Computed values

When Li₂TaNbO₆ (space group Amm2, No. 38) is calculated with HSE06@PBE, the calculated minimum direct band gap is 5.401 eV. When MgO(110) surface (thickness t = 10.5 Å) is calculated with GGA-PBEsol (remark: doubtful: it includes the strain energy of another functional's geometry), the E_surf is 2.54 J/m^2. Experiment gives MgO (Fm-3m) a mean surface energy of 1.2 J/m² (approximate experimental value). When a freestanding sheet of GeSb₂Se₂Te₂ (space group R3m, No. 160) (thickness 1 layer) is calculated with DFT-LDA (remark: doubtful), the E_vac − E_CBM is 5.11 eV. When Ga₅P₃As₂ (space group I4̄m2, No. 119) is calculated with MACE-MPA-0+D3(BJ) (machine-learned potential), the enthalpy of formation is -0.37 eV per atom. We ran MS2 on a freestanding sheet of Sr₂SbPSe₆ (remark: doubtful: it includes the strain energy of another functional's geometry) and found that its mixing energy relative to isostructural SrSbSe₃ and SrPSe₃ sheets is 10.80 meV atom⁻¹. We ran DFT-LDA on W₂MoGeSi₅(010) surface (space group Fmm2, No. 42) (thickness t = 13.6 Å) and found that its E_surf is 2.67 J/m^2. When rutile HfO₂(001) surface (thickness t = 4.8 Å) is calculated with MACE-MPA-0 (machine-learned potential), the E_surf is 2.24 J/m^2. We ran GGA-PBEsol on Nb₂TiVSe₈ (space group C2/m, No. 12) and found that its average nearest-neighbor distance around Nb (CN = 6) is 2.560 angstrom. When N substituting for O in a sheet of Tl2O (6.25% N) is calculated with r²SCAN, the VBM depth below vacuum is 4.80 eV. We ran GGA-PBE on an Al substitutional on Zn (site 2 of 2) in 4H-ZnS (25% Al-doped) and found that its lattice parameter a is 3.947 angstrom, its c lattice constant is 12.22 angstrom, its mean distance between the dopant and its 4 nearest neighbours is 2.344 angstrom and its relative change in mean atomic volume is 2.162 %. We ran HSE03 on a neutral Mg monovacancy in MgCdSSe (space group P3m1, No. 156) (36-atom host supercell) (remark: doubtful) and found that its M_tot per cell is 2 μ_B. When the (100) surface of Al3NAs2 (space group I-4m2) (9.4 Å film) is calculated with DFT-LDA, the E_vac − E_CBM is 4.49 eV.